Simulation summary

crystal  symmetry  case  functional  remark  result
reaction CHCHCCH* + O* → CHCCHC* + OH* on the Ir(211) surface  -  -  harmonic transition-state theory on r2SCAN+rVV10//rev-vdW-DF2  the same calculation in rev-vdW-DF2 missed its lab check on barriers  log10 of the forward rate constant in s⁻¹ (200 °C, per site at unit coverages) -0.9; log10 of the forward rate constant in s⁻¹ (300 °C, per site at unit coverages) 1.6; log10 of the forward rate constant in s⁻¹ (400 °C, per site at unit coverages) 3.4; log10 of the backward rate constant in s⁻¹ (300 °C, per site at unit coverages) 3.3
single gas-phase pair of neutral Sn and W atoms  -  lowest-energy state found, classical scattering from the repulsive branch, as a function of c.m. collision energy  scalar-relativistic ωB97M-V  not checked against measurements  momentum-transfer cross section (at 100 eV) 5.58 Å²; momentum-transfer cross section (at 300 eV) 3.60 Å²; momentum-transfer cross section (at 1000 eV) 2.06 Å²; momentum-transfer cross section (at 3000 eV) 1.17 Å²
one added water molecule (whole or as two hydroxyls) in amorphous In-Zn oxide (In:Zn = 1:1)  -  charge 0, as two hydroxyls, with O bonded to Zn at 1.95 Å, Zn at 2.12 Å, In at 2.15 Å, and O bonded to Zn at 2.01 Å, Zn at 2.14 Å, Zn at 2.23 Å  DFT-r2SCAN  a learned potential made the glass  highest harmonic wavenumber of the defect's atoms, with the host held 3580 cm-1; mean Bader charge of that O -1.28 e
low-density amorphous structure of InGaZnO$_{4}$ at 5.53 grams per cubic centimetre  -  Ga atom (bonded to 4 O; 3.50 Å from the defect) at an O vacancy holding one H (charge -1; as H on metal; the missing O was bonded to 1 Ga and 2 Zn; nearest metals Zn at 1.8 Å, Zn at 2.5 Å, Ga at 2.7 Å, Zn at 3.4 Å and Ga at 3.8 Å)  LAK on r2SCAN geometries  such values missed their lab check; a learned potential made the glass; metals trap two of the electrons, and in HSE06 such forms are almost never as stable as charge +1  quadrupole coupling C_Q of ⁷¹Ga -12.4 MHz
tantalum silicide TaSi$_{2}$  P6$_{2}$22  chemical (antisite) disorder, S$_{LRO}$ = 0.50, versus 1 for the ordered crystal and 0 for random site occupancy  DFT-PBEsol  the lattice partly rebuilt itself on relaxing; a cell changed shape, which a film might not allow  density 8.70 g/cm³; volume change from the perfect crystal with as many sites (uncertain by 0.5 points or more) 5.3 %
C2H4 adsorbed on Si-terminated TiSi(210) (axes b < c < a)  -  -  rev-vdW-DF2  this method missed its lab check on binding energies  harmonic free energy of adsorption at 10 Pa (200 °C) 0.42 eV; harmonic free energy of adsorption at 10 Pa (300 °C) 0.67 eV; harmonic free energy of adsorption at 10 Pa (400 °C) 0.91 eV
amorphous SiO$_{2}$ surface with 4.1 OH nm⁻²  -  etch step (*O)2Si(OH)2 + HF(g) → (*O)SiF(OH)2 + *OH (HF breaking the Si-O back bond), reactant-state bonds at one Si centre: r(Si–O) = 1.60/1.63/1.64/1.64 Å, cell area = 1.45 nm²  r2SCAN+rVV10  not checked against measurements; one patch of a glass that a learned potential made; one site of one small amorphous model; the surface is metastable, as it has a lower form  adsorption energy before reaction (negative if bound) -0.70 eV
F-exchanged Si(100)-(2×1):H (one H per dimer atom) with 5.1 H per nm² converted to F  -  1.18 nm^2 surface supercell  rev-vdW-DF2//r2SCAN+rVV10  r2SCAN+rVV10 missed its lab check on level shifts  shift of the vacuum level from the unmodified surface (against the potential deep in the slab) 1.15 eV
SiH$_{3}$CH$_{2}$CHCH$_{2}$/PtSi(011), Si-terminated, axes b < a < c  -  -  RPBE//rev-vdW-DF2  the same calculation in rev-vdW-DF2 missed its lab check  adsorption energy (negative if bound) -0.80 eV; formation energy (against CH4(g), SiH4(g) and H2(g)) 2.57 eV
a-HfO$_{2}$ with a surface OH coverage of 6.7 per nm²  -  reaction O-H* + SiMe2(nBu)(NMe2) → O-SiMe2(nBu)* + HNMe2 (SiMe2(nBu)(NMe2) = butyl(dimethylamino)dimethylsilane), simulation cell cross-section 1.19 nm²  rev-vdW-DF2//r2SCAN+rVV10  r2SCAN+rVV10 missed its lab check on barriers; one patch of a glass that a learned potential made  transition-state energy (relative to the separated reactants) -0.18 eV
single gas-phase pair of neutral Sr and Rh atoms  -  lowest electronic state identified  scalar-relativistic r2SCAN  -  highest occupied orbital energy (2.2 Å apart) -3.10 eV
hexagonal GaN  -  niobium at the gallium position (NbGa), N$_{defect}$ = 1e20 cm^-3, charge state +2, free-carrier scattering omitted  r2SCAN + T-matrix and Boltzmann transport  this method missed its lab check on dopants that give free carriers; the defect's scattering is probably a little low  mean phonon-defect scattering rate (1 THz) 0.056 ns⁻¹; mean phonon-defect scattering rate (1.5 THz) 0.29 ns⁻¹; mean phonon-defect scattering rate (2 THz) 0.90 ns⁻¹; mean phonon-defect scattering rate (3 THz) 4.7 ns⁻¹; mean phonon-defect scattering rate (4 THz) 25 ns⁻¹; mean phonon-defect scattering rate (6 THz) 31 ns⁻¹
rock-salt MgO  -  (001) film at 0% biaxial strain, space group Fm-3m, pseudocubic axes a ≤ b, single domain at 0 K and fixed strain  r2SCAN+rVV10 with PBEsol's Born charges and ε∞  not checked against measurements; r2SCAN+rVV10 misses the rise in permittivity seen in real (Be,Mg)O films  mean static permittivity 9.46; static permittivity normal to the film 9.44; static permittivity along a 9.46; static permittivity along b 9.46; static permittivity along c 9.44
gaseous Zr(NEt2)  -  name: (diethylamido)zirconium  r2SCAN-D4//ωB97X-D3(BJ)  not checked against measurements  anion vertical detachment energy 0.67 eV
the gas-phase abstraction SiCl4 + H → SiCl3 + HCl  -  -  transition-state theory with Eckart tunneling on ωB97M-V//ωB97X-D3(BJ)  -  log10 of the reaction probability per collision (100 °C, high-pressure limit) -13.4; log10 of the reaction probability per collision (200 °C, high-pressure limit) -10.9; log10 of the reaction probability per collision (300 °C, high-pressure limit) -9.3; log10 of the reaction probability per collision (400 °C, high-pressure limit) -8.1
the gas-phase dissociation SbCl2(OEt)⁺ → SbCl(OEt)⁺ + Cl  -  -  ωB97M-V//ωB97X-D3(BJ)  not checked against measurements; the ion is at best metastable  dissociation energy at 0 K 1.43 eV
amorphous oxide with a metal composition of In:Ga:Zn = 10:1:1  -  O atom (neighbours Ga at 1.85 Å (which has 4 O), In at 2.10 Å (6 O), In at 2.18 Å (6 O)), defect-free, melt-quenched sample 2, broadened by 1 eV, energy scale aligned to the experimental peak of ZnO  LAK with a full core hole on r2SCAN geometries  not checked against measurements; a learned potential made the glass  peak cross-section of the O K-edge absorption (1st of 4 peaks) 0.93 Mb; peak cross-section of the O K-edge absorption (2nd of 4 peaks) 0.91 Mb; peak cross-section of the O K-edge absorption (3rd of 4 peaks) 0.53 Mb; peak cross-section of the O K-edge absorption (4th of 4 peaks) 0.34 Mb
amorphous Ga-Zn-O with Ga:Zn = 1:2  -  Zn atom (bonded to 4 O; 3.32 Å from the defect) at an O vacancy holding one H (charge -1; as H on metal; the missing O was bonded to 4 Zn; nearest metals Zn at 1.6 Å, Zn at 1.8 Å, Zn at 1.9 Å, Zn at 2.1 Å and Zn at 2.9 Å)  DFT-r2SCAN  not checked against measurements; a learned potential made the glass; it may ionize in a larger cell; metals trap two of the electrons, and in HSE06 such forms are almost never as stable as charge +1; without the cell's charged background, about 0.2 eV higher per unit of positive charge; with the core hole its sign may differ  initial-state Zn 1s binding-energy shift (relative to its element's mean in the defect-free film) 0.04 eV; initial-state Zn 1s binding-energy shift (relative to the same atom without the defect) -0.13 eV
the aqueous cleavage of the Si-C bond of SiF3-CH3 (a cluster model of a low-k organosilicate) by F⁻  -  2 further explicit waters, etchant at 1 mol/L, associative path  r2SCAN-D4/SMD//B3LYP-D4  this method missed its lab check  Gibbs energy of the reactant complex relative to the separated reactants (25 °C) 33.5 kJ/mol; Gibbs energy of the intermediate relative to the separated reactants (adduct, 25 °C) -20.3 kJ/mol; Gibbs energy of the second transition state relative to the separated reactants (Si-O forms, Si-C breaks and H transfer, 25 °C) 95.3 kJ/mol; Gibbs energy of the product complex relative to the separated reactants (25 °C) -124.4 kJ/mol
Si–O bond-breaking reaction of the HF$_{2}$⁻ anion with the tin silicate cluster Si(OH)$_{3}$-OSn(OH)$_{3}$ in water  -  explicit solvation by 3 further H2O, 1 mol dm⁻³ etchant, associative mechanism as an alternative to the lowest route found  ωB97M-V/C-PCM//B3LYP-D4  this method missed its lab check; the metal has fewer neighbors than in many solids, so may react far more easily than its film; the metal may hold too few waters; forms with a further bridge, which can be much lower, were left out  Gibbs energy barrier at 25 °C (largest rise from the reactants or any minimum reached first) 52.5 kJ/mol
the reaction NH3* + F* → NH2* + HF* on Mo(110) precovered with 7.1 F per nm²  -  1.12 nm² cell  rev-vdW-DF2  this method missed its lab check on clean surfaces' barriers; the layer rearranges into a higher form than its reference, and a lower one may exist  activation barrier from the separately adsorbed reactants 0.95 eV; energy of the transition state less that on the clean surface, both relative to the gas 0.31 eV
CH3C(O)2CHC(CH3)O adsorbed on Cu(111)  -  -  RPBE//rev-vdW-DF2  the same calculation in rev-vdW-DF2 missed its lab check  formation energy (against CH4(g), H2O(g) and H2(g)) 8.75 eV
single-layer GeSe with the SnS-type structure  -  at +4% strain along the armchair axis with the other axis held, uniform polarization reversal at fixed lattice, s is the path length over all atoms  r2SCAN+rVV10  not checked against measurements  energy relative to the start at s = 0.22 Å 80.2 meV per 4-atom cell; energy relative to the start at s = 0.47 Å 371.4 meV per 4-atom cell; energy relative to the start at s = 0.7 Å 523.9 meV per 4-atom cell; energy relative to the start at s = 1.04 Å 318.8 meV per 4-atom cell; energy relative to the start at s = 1.37 Å 233.3 meV per 4-atom cell
the reaction PCH3* → CH3* + P* on Al-terminated θ-CuAl2(001)  -  -  harmonic transition-state theory on optB88-vdW//rev-vdW-DF2  the same calculation in rev-vdW-DF2 missed its lab check on barriers  log10 of the forward rate constant in s⁻¹ (200 °C) 1.3; log10 of the forward rate constant in s⁻¹ (300 °C) 3.4; log10 of the forward rate constant in s⁻¹ (400 °C) 4.8; log10 of the backward rate constant in s⁻¹ (300 °C, per site at unit coverages) -2.1
alpha-GeTe  R3m  lanthanum at the germanium position (LaGe)  DD-RSH-CAM  -  distance from the La atom to its nearest neighbour, Te (charge +1) 3.15 Å; displacement of the La atom from the lattice site (charge +1) 0.33 Å
Ge(100)-(2×1):OH,H with one OH and one H per dimer and the OH groups aligned along one side of the row  -  reaction O-H* + SiH3(NiPr2) → O-SiH3* + HNiPr2 (first ligand exchange), periodic surface cell, 1.28 nm²  HSE06-D3(BJ)//r2SCAN+rVV10  not checked against measurements; the by-product is still bonded  reaction energy (from the separated reactants to the adsorbed products, before desorption) -0.62 eV
gaseous SiBr3  -  name: tribromosilyl radical  ωB97M-V//ωB97X-D3(BJ)  not checked against measurements  vertical ionization energy 8.63 eV; vertical electron affinity 2.23 eV; adiabatic electron affinity 3.21 eV; anion vertical detachment energy 3.89 eV
single gas-phase pair of neutral S and Y atoms  -  energies in the center-of-mass system, collision at zero impact parameter, lowest state found  scalar-relativistic r2SCAN  not checked against measurements  distance of closest approach (at 1000 eV) 0.531 Å; distance of closest approach (at 3000 eV) 0.357 Å
acidic hydrolysis of Ge(OH)$_{3}$-OSi(OH)$_{3}$ (model cluster for the oxide of SiGe) at its Ge–O bond using H$_{3}$O⁺ in aqueous medium  -  3 additional explicit water molecules, 1 M etchant, associative mechanism  LC-ωPBE-D3(BJ)/SMD//B3LYP-D4  this method missed its lab check; in ωB97M-V/SMD it lies below a neighboring minimum, so is no barrier from that side; probably too high, as the hydronium must stay beside the bond  Gibbs energy of the first transition state relative to the separated reactants (Ge-O forms, 25 °C) 49.2 kJ/mol; Gibbs energy of the second transition state relative to the separated reactants (H transfer, 25 °C) 66.8 kJ/mol; Gibbs energy of the third transition state relative to the separated reactants (Ge-O breaks and H transfer, 25 °C) 70.1 kJ/mol
amorphous In-Ga-O with In:Ga = 2:1  -  O atom (bonded to 1 In and 3 Ga; 3.96 Å from the defect) at interstitial H (charge -1; as H on metal; nearest metals In at 1.9 Å, In at 1.9 Å, Ga at 2.5 Å, Ga at 2.6 Å and In at 3.2 Å)  DFT-r2SCAN  such values missed their lab check; a learned potential made the glass; usually not the lowest form at this charge; includes a lasting rearrangement of the glass  quadrupole coupling C_Q of ¹⁷O 1.43 MHz; field-gradient asymmetry η 0.26
2H-AlN  -  phosphorus at the aluminum position (PAl), charge state +2, free-carrier scattering neglected, defect concentration 1 × 10²⁰ cm⁻³, directionally averaged  r2SCAN + T-matrix and Boltzmann transport  this method missed its lab check on dopants that give free carriers  lattice thermal conductivity at 300 K (with only the defect's mass change) 339 W/(m K)
SiCl$_{4}$ adsorbate on 4H-SiC(0001) with a complete Si–OH termination layer  -  not dissociated, surface concentration 1.02E14 cm-2  r2SCAN+rVV10  an idealized termination  deformation energy of the surface 0.00 eV; deformation energy of the adsorbate 0.00 eV; interaction energy of the deformed adsorbate and surface -0.38 eV; nonlocal dispersion term of the adsorption energy -0.28 eV; zero-point energy change on adsorption 0.01 eV; highest harmonic wavenumber of the adsorbate 615 cm-1